Computed values

GaAl7N8 [Cm], Ir incorporated on the Al sublattice, ordered-alloy cell, site 4b, N coordination number 4, mean interatomic distance to these N atoms 1.89 Å
functional: r²SCAN
remark: the spin is unsure
Ir local moment for q = 0 (PAW sphere): 1.16 μ_B
Ir local moment for q = -1 (PAW sphere): 1.80 μ_B
Ir local moment for q = -3 (PAW sphere): 0.58 μ_B